PtAg3Cu4 (Pmm2) by GGA-PBEsol => density of states within about 0.4 eV of the Fermi level 0.271 states/eV per atom
Cd3ZnS3Te(010) (Cm), 10.3 Å thick by r²SCAN => surface energy 0.3 J/m²
La2Rh4AgSb3 (P-4m2), V_La⁰, supercell of 30 atoms by r²SCAN => mean outward shift of the defect site's first shell of neighbours -0.014 Å, largest shift of a host atom 0.169 Å
LaLuW3O12 (Cc) by BEEF-vdW => onset of strong absorption (10 per μm) 4.092 eV, reflectance at 589 nm 15.06 %, refractive index at 589 nm 2.268, extinction coefficient at 589 nm 0.000, refractive index at 193 nm 2.061, extinction coefficient at 193 nm 0.954
Pd5Se2(001) (C2/c), 10.9 Å thick by HSE (remark: doubtful: it includes the strain energy of another functional's geometry) => surface energy 0.7 J/m²
HfIn2(001) (I4_1/amd), 6.7 Å thick by GGA-PBEsol => density of states within about 0.2 eV of the Fermi level 0.557 states/eV per atom
Na2CdSiSe4 (I-42m) by PET-MAD-S 1.6 (machine-learned potential) => bulk modulus 30 GPa
HfTi4C5(110) (I4/mmm), 8.7 Å thick by optB88-vdW (remark: doubtful: it includes the strain energy of another functional's geometry) => surface energy 1.9 J/m²
WTaAs3(100) (C2/m), 16.6 Å thick by r²SCAN => calculated band gap 0.0 eV
Cu3In(0001) (P6_3/mmc), 10.7 Å thick by WC => density of states within about 0.2 eV of the Fermi level 0.359 states/eV per atom
pyrite-type SnN2(001), 12.7 Å thick by GGA-PBEsol => electron affinity 3.9 eV
Zr7As4 (P-1), V_As⁰ (site 3 of 4), supercell of 44 atoms by DFT-LDA => density of states within about 0.4 eV of the Fermi level 0.771 states/eV per atom